Calculated properties

- Zn vacancy with added 2 H near the interface of amorphous Al2O3 on ZnO(11-20), ZnO side of interface 1, d = 2.3 Å: TASK (remark: one site in one model; one charge is only metastable; the same calculation in HSE06 missed its lab check) (+2/+1) charge transition level above the VBM of ZnO -0.02 eV, (+2/0) charge transition level above the VBM of ZnO -0.30 eV, (+1/0) charge transition level above the VBM of ZnO -0.57 eV